Calculated properties

When hexagonal Bi₃Se₃O (#176) is calculated with PBEsol, the ΔHf is -0.5 eV atom⁻¹.

We ran mBEEF on a neutral bromine vacancy (site 2 of 2) in rhombohedral Sn₂LiNaBr₆ (#146) (cell size N_atoms = 30) and found that its calculated maximum gap around the Fermi energy is 1.133 eV and its calculated E_gap (HOMO-LUMO) is 0.796 eV.

We ran PBEsol on the (110) surface of TiV2 (I4/mmm) (10.7 Å film) and found that its specific surface energy is 2.4 J/m².

When a neutral cadmium vacancy (site 3 of 3) in trigonal Zn₂HgCd₃Te₆ (#156) (cell size N_atoms = 36) is calculated with PBEsol (remark: doubtful), the calculated maximum gap around the Fermi energy is 0.303 eV.